Compound  Space group  Functional  Distance to the next valence band [eV]
C16H18ClNO2S  P-1  r²SCAN+rVV10  0.22
CaTi3O7  Pnma, orthorhombic  r²SCAN  0.00
Cs2SnSe2S  C2/m, monoclinic  r²SCAN+rVV10  0.00
Tl2CeAg2Se4  C2/m, monoclinic  r²SCAN+rVV10  0.09
NH4La(C2O4)(SO4)·H2O  P21/c, monoclinic  r²SCAN+rVV10  0.00
CsTaCl2F4  P42/mcm  r²SCAN  0.00
Na2LiB5P2O14  P21/m, monoclinic  r²SCAN  0.00
Y3AgSnS7  P63, hexagonal  r²SCAN  0.00